First-principles data

- a regular Si-Si bond with added 2 Cl near the interface of SiO2 on Si(001) (model 2), 1.9 Å into the Si from interface 1: HSE (remark: one site in one model; the defect moves or rebonds away from this site; its rebonding leaves an atom further out short of a bond; not checked against measurements) E$_B$ (positive = exothermic binding) from 2 atomic Cl, same charge +2 on both sides of the reaction 4.62 eV, E$_B$ (positive = exothermic binding) from 2 atomic Cl, same charge +1 on both sides of the reaction 4.76 eV